Compound, Space group, Theory, Calculated min. direct gap [eV]
Mg3Zn2HgS6, P3m1, DFT-r2SCAN, 1.660
ordered Sc₀.₂₅Al₀.₇₅N, "R3m, #160", PBE0-1/3, 5.870